First-principles data

YTlSeTe in P-6m2, (11-20) surface, 6.3 Å film
functional: DFT (PBEsol)
E_surf: 0.6 J/m^2

(010)-oriented orthorhombic Pd6Ag5Bi surface in Cmmm, film 6.2 angstroms in thickness
functional: DFT (r2SCAN)
E_surf: 1.3 J/m^2

NpH2 in Fm-3m, (111) surface, 14.8 Å film
functional: CHGNet 0.3.0 (machine-learned potential)
remark: not the ground state
E_surf: 0.6 J/m^2

(100)-oriented orthorhombic Pt2Al surface in Pnma, film 8.1 angstroms in thickness
functional: DFT (PBEsol)
E_surf: 2.1 J/m^2

(100)-oriented orthorhombic Sr3Al2Sn2 surface in Immm, film 6.7 angstroms in thickness
functional: PET-OMat-S (machine-learned potential)
E_surf: 0.7 J/m^2

(110)-oriented tetragonal NbRu5Si4 surface in P4/mmm, film 8.2 angstroms in thickness
functional: DFT (PBEsol)
E_surf: 2.3 J/m^2

(010)-oriented monoclinic BiAlTe3 surface in P2_1/m, film 12.4 angstroms in thickness
functional: DFT (r2SCAN)
E_surf: 0.2 J/m^2

Sc6IrAs2 in P-62m, (10-10) surface, 6.3 Å film
functional: DFT (PBEsol)
E_surf: 1.1 J/m^2

Mg8Ag2In in Imm2, (010) surface, 21.3 Å film
functional: optB86b-vdW
remark: doubtful: it includes the strain energy of another functional's geometry
E_surf: 0.8 J/m^2

(110)-oriented orthorhombic Ga2NP surface in Pmc2_1, film 9.1 angstroms in thickness
functional: DFT (r2SCAN)
E_surf: 0.8 J/m^2

(001)-oriented orthorhombic Hf6MnZn5 surface in Immm, film 20.5 angstroms in thickness
functional: vdW-DF-cx
remark: doubtful: it includes the strain energy of another functional's geometry
E_surf: 2.2 J/m^2

(11-20)-oriented rhombohedral ordered In0.8Ga0.2As surface in R3m, film 4.2 angstroms in thickness
functional: DFT (r2SCAN)
E_surf: 0.5 J/m^2